Computed values

cubic Y2O3 (Ia-3), F on O's site next to Hf on Y's site, charge -2, spin 1, on the Y site with 6 O at a mean 2.28 Å, about C1 symmetry, nucleus: Y with 6 O at 2.24 to 2.39 Å, 3.79 Å from the atom with the most spin
functional: HSE
net spin on the atom (in its Voronoi cell): 0.137 electrons
net s spin on the atom (in its PAW sphere): 0.005 electrons
net p spin on the atom (in its PAW sphere): 0.022 electrons
net d spin on the atom (in its PAW sphere): 0.062 electrons
net f spin on the atom (in its PAW sphere): 0.005 electrons